* CeNiGa2 (space group Cmmm): DFT-r2SCAN (remark: not an altermagnet) current spin polarization along the optimal direction 0.00 %, max. AM spin splitting 0.00 eV, average AM spin splitting 0.000 eV
* Pd6Au5Ge (space group Immm): DFT-r2SCAN atomic volume 16.0 Å3/atom
* KAlH4(001) surface (space group P4/mmm): DFT-r2SCAN (remark: may be polar) surface energy γ 1.44 J/m²
* Ta2Be17 (space group R-3m): the RPA on the volume (on r2SCAN's orbitals) RPA equilibrium volume 8.73 Å3/atom
* NaFeO2 (space group Pna21): r2SCAN+U E_f -1.80 eV atom⁻¹ [lab value: formation enthalpy -698.3 kJ/mol, or -1.809 eV/atom (orthorhombic, 298 K)]
* Mn2FeSn3 (space group Cmmm): r2SCAN+DMFT at 600 K with a fixed double counting share of the density of states projected onto magnetic ions at the poorer gap edge in dynamical mean-field theory (0 if there is no gap or a wide band sets it) 0.00 %, site-averaged persistent magnetic moment μ_Mn in DMFT 2.77 μB
* rutile NiF2 (space group P42/mnm): r2SCAN+DMFT at 600 K magnetic-ion contribution to the states at the poorer edge of that gap 79 %
* V6O13 (space group P-1): DFT-HSE06 computed minimum direct energy gap 2.33 eV, D_calc 3.92 g/cm3, decomposition energy ΔEd (compound minus competing phases) 13 meV per atom [lab value: V6O13 (monoclinic, C2/m): density 3.9 g/cm³]
* YCoGa (space group Pnma), compare: mixture: PBEsol against the same mixture energy above the competing phase assemblage at the GGA-PBEsol level -58 meV per atom
* ScPt7Si2 (space group I4/mmm): DFT-r2SCAN atomic volume 15.6 Å3/atom
* Ti3MnB4 (space group Pm): DFT-r2SCAN D_calc 5.00 g/cm3, decomposition energy ΔEd (compound minus competing phases) 100 meV per atom, cohesive energy 6.04 eV atom⁻¹, N(EF) 0.30 per eV per atom
* Mn5Co3(110) surface (space group Cmmm): DFT-r2SCAN work function 3.89 eV
* CdIn2F4 (space group I4/mmm): rev-vdW-DF2 vacuum level difference across the freestanding monolayer 0.00 eV, electron affinity χ of a free-standing layer 3.405 eV
* Hf2GaSb3 (space group P-4m2): HSE06 with spin-orbit coupling spin–orbit lowering of the HSE06 gap Eg 0.00 eV, band gap calculated using HSE06 without spin–orbit coupling 0.00 eV
* half-Heusler TaCoSn (space group F-43m): DFT-r2SCAN atomic volume 17.3 Å3/atom
* TmCoGa3 (space group Pnma), (100) surface: DFT-r2SCAN work function 4.33 eV
* KGe3As3 (space group Pnma): DD-r2SCANH with spin-orbit coupling computed band-gap energy 1.30 eV
* KSrCl3(01-12) surface (space group R-3): r2SCAN+rVV10 surface energy γ 0.28 J/m²
* ScVMo (space group Imma): PBEsol+DMFT at 600 K with a fixed double counting, paramagnetic paramagnetic DMFT band gap 0.0 eV, DMFT mass renormalization 1.30, γ per formula unit (DMFT) 21.2 mJ/(mol K²), largest unscreened (instantaneous) local moment along one axis within DMFT 2.02 μB, largest long-time local moment (z component, paramagnetic DMFT) 0.60 μB
* Na3Ag3Sb2 (space group R-3m): r2SCAN+rVV10 modulus of elasticity in shear 15 GPa, Young's modulus 39 GPa
* ScGaO3 (space group P63/mmc): DFT-r2SCAN bulk modulus B0 204 GPa
* Ru5ZnSi4(001) surface (space group P4/mmm): DFT-r2SCAN surface energy γ 2.03 J/m²
* Sr2TeCl2 (space group P-3m1): DFT-r2SCAN magnetization M 0.00 Bohr magnetons per atom
* Co2PS3(001) surface (space group P21): DFT-r2SCAN work function 5.02 eV